Calculated properties

An O atom (bonded to 1 Ga and 3 Zn at 1.89 to 2.31 Å) in amorphous InGaZnO4 of low density (5.53 g/cm³) (defect-free, quenched sample 2) was studied in LAK on r²SCAN geometries (remark: such values missed their lab check; a learned potential made the glass), where its quadrupole coupling C_Q of ¹⁷O equals 3.80 MHz.